Simulation summary

## reaction Ru(hfac)2(CO)2* → Ru(hfac)2(CO)* + CO* on Ru(0001) precovered with 23.9 B per nm², 1.59 nm² cell, hfac: hexafluoroacetylacetonate
RPBE//rev-vdW-DF2 results
remark: the barrier may be too high, as the path starts above the reactants' lowest state; the search may have missed a lower arrangement of the layer; the reactant is unbound in this method, so this means little
activation barrier relative to the adsorbed reactant: 1.99 eV